First-principles data

formula, symmetry, functional, result
Cs₂CaMgP₂, P4̄m2, r2SCAN+rVV10, "n(Cs 5p) per atom summed over filled states 5.9; cesium 5p band centre (filled states only, valence band top at zero) -9.16 eV; n(P 3p) per atom summed over filled states 4.9; phosphorus 3p band centre (filled states only, valence band top at zero) -0.68 eV"
CaPdCd2, Pnma, r²SCAN, n(Pd 4d) per atom summed over filled states 9.7; Pd 4d-band center vs. E_F (occupied states) -2.99 eV; n(Cd 4d) per atom summed over filled states 10; Cd 4d-band center vs. E_F (occupied states) -9.06 eV